Computed values

HSE06 run on cubic yttria (Ia-3, #206), Si_Y-H_i associate, charge +1, spin 1/2, on the Y site with 6 O at a mean 2.28 Å, about C1 symmetry, nucleus: O with 1 Si at 1.66 Å and 3 Y at 2.37 to 2.68 Å, 1.66 Å from the atom with the most spin (remark: this charge is never the stable one) finished: atomic p spin population ρp (PAW sphere) = 0.037 electrons
LAK on r²SCAN geometries run on MgZnO2:Ce (space group Pmc2₁) with Ce substituting 12.5% of Mg, [Ce_Mg] = 2.6×10²¹ cm⁻³, ordered alloy, periodic array of neutral dopants, at the undoped r2SCAN lattice, no spin-orbit coupling (remark: not checked against measurements) finished: mean energy of the second-lowest majority-spin Ce f level in the conduction band (above the valence band edge) = 4.45 eV, bottom of the second-lowest majority-spin Ce f level in the conduction band (above the valence band edge) = 4.09 eV, top of the second-lowest majority-spin Ce f level in the conduction band (above the valence band edge) = 4.61 eV, filling of the second-lowest majority-spin Ce f level in the conduction band = 23 %, share on Ce of the second-lowest majority-spin Ce f level in the conduction band = 62 %